DFT results

bare (10-10) face of ruthenium, reaction Ru(EtCp)2 → C14H17Ru* + H* (by C-H scission; Ru(EtCp)2 = bis(ethylcyclopentadienyl)ruthenium) at a full inhibitor layer of aniline (bound by aniline → C6H6N* + ½ H2; 3.3 per nm²), less one molecule per cell,, supercell area 0.92 nm², p_gas = 10 Pa by transition-state theory on rev-vdW-DF2//r2SCAN+rVV10 (remark: not checked against measurements; crowded by its periodic images; its electronic state is in doubt; r2SCAN+rVV10's magnetism here may be an artefact; with estimated vibrations) -> Arrhenius activation energy of the reaction from the adsorbed state (250 °C) 0.17 eV, log10 of the rate constant of the reaction from the adsorbed state in s⁻¹ (250 °C) 12.0
a-HfO2 with an OH site density of 6.7 sites/nm², reaction [C7H5O2]* + HfCl4 → Cl* + [C7H5O2]HfCl3* at a full inhibitor layer of benzoic acid (bound by PhCOOH + OH* → C7H5O2* + H2O; 5.0 per nm²), less one molecule per cell,, supercell area 1.19 nm², p_gas = 10 Pa by transition-state theory on HSE06-D3(BJ)//r2SCAN+rVV10 (remark: not checked against measurements; an unconfirmed saddle; in the adsorbed product the ligand only bridges to the surface; one patch of a glass that a learned potential made; other bonds change too; the product can fall back, so it assumes a further step that takes 1 s; with estimated vibrations) -> log10 of the net rate per site in s⁻¹, ignoring competing reactions (150 °C) -9.9, log10 of the net rate per site in s⁻¹, ignoring competing reactions (250 °C) -10.6, log10 of the net rate per site in s⁻¹, ignoring competing reactions (350 °C) -11.0